Formula; Space group; System; Theory; Result
Cd1 Mg4 S4 Se1; I4̄m2, tetragonal; -4.5% biaxial strain parallel to (110); PBEsol+D3; "strain energy per atom 16.02 meV atom⁻¹; mean in-plane stress σ_∥ (positive = tensile) -2.585 GPa"
Al2 As3 In3 P2; R3m, rhombohedral; -0.5% biaxial strain parallel to (0001); r2SCAN meta-GGA; "strain energy per atom 0.576 meV atom⁻¹; mean in-plane stress σ_∥ (positive = tensile) -0.741 GPa"
Al2 Ca1 Te4; P4/nbm, tetragonal; biaxially strained by +1% in the (001) plane, cell otherwise fixed; WC; "strain energy per atom 1.032 meV atom⁻¹; mean in-plane stress σ_∥ (positive = tensile) 0.647 GPa"
C1 Ge1 Si2; I4̄2d, tetragonal; biaxially strained by -2.25% in the (001) plane, cell otherwise fixed; DFT (PBEsol); "strain energy per atom 15.57 meV atom⁻¹; mean in-plane stress σ_∥ (positive = tensile) -7.740 GPa"
Hf2 S3 Se1; Pm, monoclinic; -2.25% biaxial strain parallel to (100); r2SCAN+D3(BJ)-ATM; "strain energy per atom 12.94 meV atom⁻¹; mean in-plane stress σ_∥ (positive = tensile) -4.092 GPa"
Al4 S1 Sb4 Zn1; R3m, rhombohedral; +1.12% shear deformation between [0001] and [11̄00]; r2SCAN meta-GGA; "strain energy per atom 0.297 meV atom⁻¹; stress in shear 0.306 GPa"
Fr1 Hg1 Li1 S2; I4̄m2, tetragonal; +2.25% shear deformation between [110] and [001]; MS-B86bl; "strain energy per atom 0.341 meV atom⁻¹; stress in shear 0.207 GPa"
Al1 Ta8; I4/mmm, tetragonal; -0.5% biaxial strain parallel to (001); PET-OMAD-S (machine-learned potential); "strain energy per atom 0.480 meV atom⁻¹; mean in-plane stress σ_∥ (positive = tensile) -0.898 GPa"
delafossite CuGaO₂; -; under uniaxial strain of +1.6% in the [0001] direction, other dimensions fixed; DFT-LDA; "strain energy per atom 4.464 meV atom⁻¹; longitudinal stress in uniaxial tension (+) or compression (−) 8.381 GPa"
Hf2 S1 Se5 Sn1; Cm, monoclinic; +1% uniaxial deformation along [010]; r2SCAN+D3(BJ); "strain energy per atom 0.825 meV atom⁻¹; longitudinal stress in uniaxial tension (+) or compression (−) 1.031 GPa"
Cr1 Mo3 Ru2; R3̄m, rhombohedral; +1.2% biaxial strain parallel to (112̄0); MACE-MPA-0 (machine-learned potential); "strain energy per atom 4.856 meV atom⁻¹; mean in-plane stress σ_∥ (positive = tensile) 4.399 GPa"
GaAlS2Se; Cm; -1.2% uniaxial strain along [010]; DFT-LDA; "strain energy per atom 1.053 meV atom⁻¹; longitudinal stress in uniaxial tension (+) or compression (−) -1.193 GPa"
C2 Si1 Ti1; R3m, rhombohedral; biaxially strained by +2% in the (0001) plane, cell otherwise fixed; rev-vdW-DF2; "strain energy per atom 12.39 meV atom⁻¹; mean in-plane stress σ_∥ (positive = tensile) 8.207 GPa"
In1 K1 O2; P6₃/mmc, hexagonal; biaxially strained by +2% in the (112̄0) plane, cell otherwise fixed; DFT-LDA; "strain energy per atom 8.206 meV atom⁻¹; mean in-plane stress σ_∥ (positive = tensile) 4.489 GPa"
Al2 B6 N5 P3; P3m1, trigonal; -3% biaxial strain parallel to (0001); r2SCAN meta-GGA; "strain energy per atom 30.34 meV atom⁻¹; mean in-plane stress σ_∥ (positive = tensile) -17.65 GPa"
delafossite YCuO2; R-3m; +2% uniaxial strain along [11-20]; DFT-LDA; "strain energy per atom 2.808 meV atom⁻¹; longitudinal stress in uniaxial tension (+) or compression (−) 3.006 GPa"